Formula & Space group & Case & Theory & Result & measured \\
\hline
Al2O3 & P2/m & (001) surface & r2SCAN & specific surface energy 0.8 J m⁻² & Al2O3 (phase not stated): mean surface energy 0.905 J/m² (polycrystal) \\
BaMg2P2 & P-3m1 & (01-12) surface & r2SCAN & specific surface energy 0.7 J m⁻² & - \\
Li6LaAs3 & P1 & - & r2SCAN & E_f -1.0 eV per atom & - \\
Ti7Mn8Sn5 & I4/m & - & r2SCAN & incompressibility 96 GPa & - \\